Simulation summary

Within ωB97M-V//r2SCAN+rVV10, the etch step (*Si)GeH2(OH) + HF(g) → *SiH + GeH2F(OH)(g) (HF breaking the last Ge-Si back bond) on Si(111) covered by 1 ML H (one per top Si atom) (1.15 nm² cell) (remark: r2SCAN+rVV10 missed its lab check on barriers) is found to have an activation energy Ea, referenced to the adsorbed state of 2.16 eV, a ΔETS (relative to the separated reactants) of 1.64 eV and a reverse barrier from the adsorbed products of 2.14 eV.
The reaction O-[C3H9Si]* + Ir(acac)3 → O-Ir(acac)2* + [C3H9Si]acac (Ir(acac)3 = tris(acetylacetonato)iridium) at a full inhibitor layer of (dimethylamino)trimethylsilane (bound by SiMe3(NMe2) + H* → SiC3H9* + C2H7N; 2.8 per nm²) on amorphous SiO2 with 4.1 OH per nm² (1.45 nm² cell) was studied in ωB97M-V//r2SCAN+rVV10 (remark: not checked against measurements; crowded by its periodic images; from a constrained structure, not a true saddle; one patch of a glass that a learned potential made; the slab has a lower form), where its activation energy Ea referenced to the adsorbed state equals 4.65 eV.